r²SCAN gives Ca2Co4B4ON (Cmmm) (-1.2% uniaxial strain along [100]) a density of states within about 0.4 eV of the Fermi level of 0.496 states/eV per atom, an energy relative to the unstrained cell of 1.496 meV/atom and a uniaxial stress, positive in tension of -4.059 GPa.

r2SCAN+SOC gives Y4N2S2Se (C2/m) (remark: doubtful: it includes the strain energy of another functional's geometry) a formation energy of -2.20 eV/atom.

r2SCANh predicts that MgZnPt2O6 (R3) has a calculated band gap of 2.23 eV.

r²SCAN gives In3GaAl2Sb6 (Cm) a density of 5.172 g/cm³, a mean distance to the nearest neighbour of 2.710 Å, a lattice constant a of 23.31 Å, a lattice constant b of 4.492 Å, a lattice constant c of 7.790 Å and a β of the conventional cell of 109.4 °.